Formula & Symmetry & Case & Functional & Remark & Result \\
\hline
Gd-doped wurtzite Ga0.75Sc0.25N with Gd on 12.5% of cation sites & - & stress-free, one quasi-random Ga30Sc12Gd6N48 cell & r2SCAN+rVV10 & not checked against measurements & basal-plane static dielectric constant at fixed strain 11.31; c-axis static dielectric constant, strain-clamped 15.09 \\
bare W(110) & - & surface W atom (bonded to 10 W, and to Mo and Cl of the adsorbate; level with the adsorbate-free surface's top heavy atom; one of 2 alike) beside the adsorbed product of the step MoOCl4 → MoOCl3* + Cl*, coverage 0.88 per nm² & r2SCAN ΔSCF on r2SCAN+rVV10 geometries & its lab check passed, but had no case like this; not fully relaxed in its magnetic state; the product may have lower forms & Fermi-referenced W 4f7/2 XPS binding energy calibrated to a single measured peak 31.07 eV; W 4f7/2 relative binding energy (substrate line set to zero) -0.32 eV; initial-state contribution to the W 4f7/2 core-level shift relative to the substrate peak -0.27 eV; final-state contribution to the W 4f7/2 core-level shift relative to the substrate peak -0.05 eV \\
low-density amorphous InGaZnO4 (5.53 g/cm³) & - & O atom (bonded to 1 In, 1 Ga and 2 Zn; 3.17 Å from the defect) at an O vacancy (charge +2; the missing O was bonded to 2 In, 1 Ga and 1 Zn; nearest metals Zn at 2.2 Å, In at 2.5 Å, In at 2.6 Å, Ga at 3.0 Å and Ga at 3.3 Å) & LAK on r2SCAN geometries & such values missed their lab check; a learned potential made the glass; includes a lasting rearrangement of the glass; the sign means little, as η is near 1 & C_Q(¹⁷O) -0.98 MHz \\
polar orthorhombic (Pca21) ZrO2 with Gd on 6.25% of the cation sites and Ta on 6.25% of the cation sites & - & stress-free, one quasi-random Zr28Gd2Ta2O64 cell, uniform polarization reversal through the tetragonal structure & HSE06 on r2SCAN+rVV10 geometries & not checked against measurements; probably an upper bound & energy barrier for polarization reversal 34.0 meV per formula unit \\
removal of one hydrogen atom from an isolated AlH(OSiH3) molecule to leave Al(OSiH3) & - & - & PBE0-D3(BJ)//ωB97X-D3(BJ) & not checked against measurements & D_0 1.47 eV \\
gas-phase dissociative ionization e⁻ + HfCp(OH)3 → Hf(OH)3⁺ + Cp + 2 e⁻ & - & - & B2GP-PLYP-D3(BJ)//ωB97X-D3(BJ) & not checked against measurements & thermochemical onset at 0 K 10.67 eV \\
gallium(III) arsenide & #216 & in uniaxial strain normal to (100), lateral lattice held & HSE06 on r2SCAN geometries & not checked against measurements; a rough estimate, from a coarse k-mesh & ideal uniaxial strength at zero transverse strain (estimated at the strain where the r2SCAN stress peaks) 21.2 GPa \\
hafnon (hafnium orthosilicate) & - & Ge incorporated on the Hf sublattice (GeHf), in its lowest form at each charge & DD-r2SCAN & not checked against measurements & P_min (q = -2, EF at VBM), lowest principal value of the elastic dipole tensor Pij (P > 0 for expansion) 16.5 eV; intermediate principal value of the elastic dipole tensor (positive = expansive) for charge state -2, Fermi level at the VBM 16.5 eV; highest principal component of the elastic dipole tensor, P_max (charge state -2, Fermi level at the valence band maximum, positive for expansion of the host) 20.1 eV \\
BuSH adsorbed on bare NiAl(110) & - & coverage 1.08 per nm², intact & r2SCAN+rVV10 & - & closest bonding distance of adsorbate S to surface Ni 2.25 Å; largest change in sulfur-carbon bond length on adsorption 0.021 Å \\
In-Ga-Zn oxide (amorphous, 2:1:2 metal atomic ratio) & - & Zn atom (neighbours O at 1.90, 2.03 and 2.06 Å; nearest metal Zn at 2.61 Å; 2.2 Å from the defect) at an O vacancy (charge +1; the missing O was bonded to 1 In, 1 Ga and 1 Zn; nearest metals In at 2.1 Å, Zn at 2.2 Å, Ga at 2.5 Å, Zn at 3.4 Å and Zn at 3.5 Å) & LAK on r2SCAN geometries & not checked against measurements; a learned potential made the glass; it may ionize in a larger cell; the isotropic part lacks core polarization; this form is never the stable one in HSE06 & A_iso(⁶⁷Zn) 144 MHz; smallest-magnitude principal value of the ⁶⁷Zn hyperfine tensor 135 MHz; ⁶⁷Zn hyperfine principal value (intermediate in magnitude) 137 MHz; principal ⁶⁷Zn hyperfine coupling constant of largest magnitude 159 MHz \\
amorphous Si2N2O with surface coverages of 1.7 nm⁻² for NH2, 3.4 nm⁻² for OH and 3.4 nm⁻² for NH & - & tetrakis(dimethylamido)hafnium adsorbed, 1.18 nm² cell, gas at 10 Pa & transition-state theory on r2SCAN+rVV10 & not checked against measurements; crowded by its periodic images; one patch of a glass that a learned potential made; the adsorbed molecule has a nearly broken bond; the slab has a lower form & log10 of the equilibrium fractional coverage by the intact molecule at 250 °C, ignoring reactions -6.8 \\
Si(111) surface with each topmost Si atom bonded to one H atom & - & etch step (*Si)GeBr3 + H2O(g) → *SiH + GeBr3(OH)(g) (H2O breaking the last Ge-Si back bond), 1.15 nm² cell & r2SCAN+rVV10 & its k-points omit Γ, so the gap may be too wide & bottom of the slab's unoccupied states relative to vacuum at the end of the step, with any evolved gas removed -3.62 eV \\
CF3C(O)2CHC(O)CF2O adsorbed on Cu(111) & - & - & RPBE//rev-vdW-DF2 & the same calculation in rev-vdW-DF2 missed its lab check & ΔEf [H2O(g)/CH4(g)/HF(g)/H2(g) reference] 14.19 eV \\
In-Ga-Zn oxide (amorphous, 2:2:1 metal atomic ratio) & - & O atom (bonded to 2 In and 1 Ga; 3.85 Å from the defect) at interstitial H (charge +1; as a hydroxyl; nearest metals Ga at 2.3 Å, Ga at 2.5 Å, Zn at 2.6 Å, In at 2.7 Å and Zn at 3.2 Å) & DFT (r2SCAN) & such values missed their lab check; a learned potential made the glass & C_Q(¹⁷O) 3.64 MHz; quadrupole asymmetry parameter η 0.67 \\
F adsorbed on clean InP(110), coverage 16.3 nm⁻² & - & reaction 1/2 F2(g) → F(surface), 1.47 nm² cell & rev-vdW-DF2//r2SCAN+rVV10 & r2SCAN+rVV10 missed its lab check on metals; a rebuilt layer, which a real surface needn't reach & avg. reaction energy, zero to current coverage -3.28 eV; mean energy change of the reaction on going from 12.2 nm⁻² to this coverage -3.25 eV \\
gaseous Ga(CF3)2⁻ & - & anion of: bis(trifluoromethyl)gallium & ωB97M-V//ωB97X-D3(BJ) & - & ground-state multiplicity 1 \\